First-principles data

Compound & Case & Functional & Remark & Thermochemical threshold energy at 0 K [eV] \\
\hline
the gas-phase dissociative ionization e⁻ + Mo(acac)3 → Mo(acac)2⁺ + acac + 2 e⁻ & acac: acetylacetonato & r2SCAN-D4//ωB97X-D3(BJ) & not checked against measurements & 9.91 \\
gas-phase dissociative ionization e⁻ + BMe3(thf) → BMe3 + THF⁺ + 2 e⁻ & thf: tetrahydrofuran & PBE0-D3(BJ)//ωB97X-D3(BJ) & not checked against measurements & 9.30 \\
gas-phase ion-pair formation e⁻ + AsMe2(OSiMe3) → AsMe(OSiMe3)⁺ + CH3⁻ + e⁻ & - & B2GP-PLYP-D3(BJ)//ωB97X-D3(BJ) & not checked against measurements & 9.77 \\
the gas-phase dissociative electron attachment e⁻ + FeCp(SiH3)(CO)2 → Fe(SiH3)(CO)2⁻ (rearranged) + Cp & - & B2GP-PLYP-D3(BJ)//ωB97X-D3(BJ) & not checked against measurements; the double hybrid and the other functionals disagree & 4.09 \\
the gas-phase dissociative ionization e⁻ + Y(tBu)Cl2 → YCl2⁺ + tBu + 2 e⁻ & - & CCSD(T)//ωB97X-D3(BJ) & not checked against measurements & 9.23 \\
the gas-phase ion-pair formation e⁻ + Sc(OH)(OiPr)2 → Sc(OH)(OiPr)⁺ + OiPr⁻ + e⁻ & - & B2GP-PLYP-D3(BJ)//ωB97X-D3(BJ) & not checked against measurements & 9.04 \\
gas-phase dissociative electron attachment e⁻ + MgCp(NHtBu) → MgCp⁻ + NHtBu & - & PBE0-D3(BJ)//ωB97X-D3(BJ) & not checked against measurements & 2.21 \\
La(OAc)2 + rearranged OAc⁺ + 2e⁻ channel in the electron ionization of gas-phase La(OAc)3 & - & PBE0-D3(BJ)//ωB97X-D3(BJ) & not checked against measurements & 13.59 \\
gas-phase dissociative electron attachment e⁻ + GeMe3(iPr) → GeMe3⁻ + iPr & - & CCSD(T)//ωB97X-D3(BJ) & not checked against measurements & 1.99 \\
the gas-phase dissociative electron attachment e⁻ + SnMe2(OMe)2 → SnMe2(OMe)⁻ + OCH3 & - & CCSD(T)//ωB97X-D3(BJ) & not checked against measurements & 1.61 \\
gas-phase ion-pair formation e⁻ + Al(NMe2)3 → Al(NMe2)2⁻ + NMe2⁺ (rearranged) + e⁻ & - & PBE0-D3(BJ)//ωB97X-D3(BJ) & not checked against measurements & 8.54 \\
the gas-phase dissociative electron attachment e⁻ + BCl2(NiPr2) → BCl(NiPr2) + Cl⁻ & - & r2SCAN-D4//ωB97X-D3(BJ) & not checked against measurements & 1.31 \\
gas-phase dissociative ionization e⁻ + Si(OMe)3(acac) → Si(OMe)2(acac) + OCH3⁺ (rearranged) + 2 e⁻ & acac: acetylacetonato & PBE0-D3(BJ)//ωB97X-D3(BJ) & not checked against measurements & 10.12 \\
gas-phase dissociative ionization e⁻ + Co(CO)(NO)(thf) → Co(NO)(thf)⁺ + CO + 2 e⁻ & thf: tetrahydrofuran & PBE0-D3(BJ)//ωB97X-D3(BJ) & not checked against measurements; a ground state's spin is unsure & 7.35 \\
gas-phase ion-pair formation e⁻ + BCl2(hfac) → BCl(hfac)⁺ + Cl⁻ + e⁻ & hfac: hexafluoroacetylacetonato & PBE0-D3(BJ)//ωB97X-D3(BJ) & not checked against measurements & 6.98 \\
the gas-phase dissociative ionization e⁻ + Hf(MeCp)(NMe2)3 → Hf(MeCp)(NMe2)2 + NMe2⁺ (rearranged) + 2 e⁻ & - & ωB97M-V//ωB97X-D3(BJ) & not checked against measurements & 9.68 \\